First-principles data

According to DFT-HSE06, Bi substituting for Se in a sheet of Ga2SeS (1 in 8) (remark: doubtful) has an ionization energy of 5.99 eV.